Calculated properties

PBEsol gives CuFe in Cmmm a frequency of the lowest Γ-point optical mode (negative values denote imaginary frequencies) of 178.4 cm^-1. r²SCAN predicts that L12 ZrPt3 in Pm-3m (-0.75% biaxial strain in the (001) plane) has a frequency of the lowest Γ-point optical mode (negative values denote imaginary frequencies) of 110.2 cm^-1. LDA gives rhombohedral GeSbS3 in No. 148 (in the GeSbSe3 lattice) a frequency of the lowest Γ-point optical mode (negative values denote imaginary frequencies) of 42.74 cm^-1. r²SCAN predicts that orthorhombic CrB4 in No. 71 ([100] axis strained uniaxially by -1.6%) has a frequency of the lowest Γ-point optical mode (negative values denote imaginary frequencies) of 388.4 cm^-1.